{"compound": "ordered AlAs0.875Sb0.125", "space_group": "C2, No. 5", "system": "mercury dopant on an aluminum site (Hg_Al) (site 2 of 4), 1 in every 16 substituted", "method": "LDA", "calculated widest gap near the Fermi level [eV]": 1.140, "calculated gap between filled and empty levels [eV]": 0.000}
{"compound": "Ag2ZnSnO4", "space_group": "C2/m, No. 12", "system": "(010) slab, 6.4 Å thick", "method": "PBE", "mean distance to the nearest neighbour [Å]": 2.034, "distance between the film's outermost nuclei [Å]": 5.098, "shortest distance between two atoms [Å]": 1.961}
{"compound": "Tl6TaNbS4Se4", "space_group": "Cmm2", "method": "MACE-MPA-0 (machine-learned potential)", "remark": "doubtful: it relaxed to a cell whose proportions differ from the given one's by over 8%", "highest zone-centre vibration of the computed cell [cm⁻¹]": 392.6, "energy of mixing from Tl3NbS2Se2 and Tl3TaS2Se2 in the Fmm2 structure [meV/atom]": 0.248}
{"compound": "4H-SiC", "system": "(10-10) slab, 8.0 Å film with H-terminated surfaces", "method": "HSE06@PBE", "ionization energy [eV]": 5.64}